Crystal & Space group & Functional & Result \\
\hline
YPaV$_2$O$_8$ & I$\bar{4}$m2 & DFT (r2SCAN) & mean Bader charge (Y) 2.31 e; mean Bader charge (Pa) 2.99 e; mean Bader charge (V) 2.09 e; mean Bader charge (O) -1.19 e \\
Co$_2$HfIn & P4/mmm & DFT (r2SCAN) & volume 15.7 Å³ per atom \\